First-principles data

wurtzite AlN (P63mc), Au on Al's site, charge +2, spin 1, about C3v symmetry, nucleus: N with 4 Al at 1.91 to 2.13 Å, 3.03 Å from the atom with the most spin by DD-PBE0 on HSE06 geometries → a_iso(¹⁴N) 0.70 MHz, ¹⁴N anisotropic hyperfine constant b (A∥ = a + 2b) 0.17 MHz, quadrupolar coupling constant CQ for nitrogen-14 2.47 MHz, N↑ − N↓ in the atom's Voronoi cell 0.024 electrons